First-principles data

According to r²SCAN, Cl on O's site next to La on Zr's site in monoclinic ZrO2 [P21/c] (charge 0, on the O site with 3 Zr at 2.05 to 2.16 Å) (remark: such values missed their lab check, which had only other elements) has a Zr 3d initial-state CLS (binding-energy scale, perfect-crystal reference) of one atom at a distance of 2.8 Å from the defect centre of 0.00 eV, a Zr 3d initial-state CLS (binding-energy scale, perfect-crystal reference) of one atom at a distance of 2.9 Å from the defect centre of 0.09 eV, a Zr 3d initial-state CLS (binding-energy scale, perfect-crystal reference) of one atom at a distance of 4.2 Å from the defect centre of 0.04 eV and a Zr 3d initial-state CLS (binding-energy scale, perfect-crystal reference) of one atom at a distance of 5.7 Å from the defect centre of -0.18 eV.